DFT results

ClCu₃O₈Se₂Y (Pmmn, No. 59) by r²SCAN+U → net magnetization 0.20 Bohr magnetons per atom